Computed values

HSEsol+SOC predicts that the (100) surface of Pb3S2Se in Immm, no. 71 (slab thickness = 6.3 Å) has a theoretical E_g of 0.00 eV.